First-principles data

We ran r²SCAN on a (1 1 0)-oriented surface of ordered Mg2In2.5Ga0.5 in P4/mmm (9.1 Å thick film) and found that its surface energy is 0.61 J/m².